Calculated properties

With r²SCAN, we obtain for Ti2PdAs2 (space group P63/mmc) an imaginary part of the interband dielectric function at 0.5 eV of 71, an imaginary part of the interband dielectric function at 0.75 eV of 48, an imaginary part of the interband dielectric function at 1 eV of 38, an imaginary part of the interband dielectric function at 1.25 eV of 28, an imaginary part of the interband dielectric function at 1.5 eV of 21 and an imaginary part of the interband dielectric function at 2 eV of 18.
With r²SCAN, we obtain for Ni6GaAs (space group P4/mmm) an average Bader volume of Ni of 10.7 Å^3, an average Bader volume of Ga of 10.9 Å^3 and an average Bader volume of As of 13.7 Å^3.